{"formula": "substitutional zinc on the indium site with additional hydrogen in the vicinity of the amorphous Al₂O₃/bixbyite In₂O₃(001) interface", "case": "3.9 Å into the bixbyite In2O3 from interface 1", "xc": "TASK", "remark": "one site in one model; one charge is only metastable; involves a charge at which the stack's own anions bond to each other; the same calculation in HSE06 missed its lab check", "ε(+2/+1) relative to the valence band maximum of bixbyite In₂O₃ [eV]": -0.31}